First-principles data

Compound & Symmetry & Method & Volume [Å³ per atom] \\
\hline
Co3 Ir2 Si5 & P4/mmm, no. 123 & PBEsol & 11.5 \\